monoclinic Zr2W3Si4 (P21/c) by r²SCAN -> nearest-neighbour spacing d(Si–Si) 2.46 Å, minimum tungsten–silicon bond distance d_min 2.49 Å, minimum zirconium–silicon bond distance d_min 2.71 Å
tetragonal La2Pd5Sn2 (P4/mmm) by r²SCAN -> ρλ figure of merit along the worst transport axis 18.1 ×10⁻¹⁶ Ω m²
monoclinic AgInZrTe3 (P21/m) by r2SCAN + SOC -> r2SCAN band gap with spin-orbit coupling 0.07 eV
tetragonal EuHI (P4/nmm), 151Eu Mössbauer spectroscopy by r2SCAN+rVV10 -> isomer shift at Eu nuclei (EuF3 standard) -12.4 mm/s, eQV_zz(Eu) 9.90 mm/s, electric field gradient V_zz at Eu 7.88 ×10²¹ V/m², Eu quadrupolar asymmetry parameter η_Q 0.00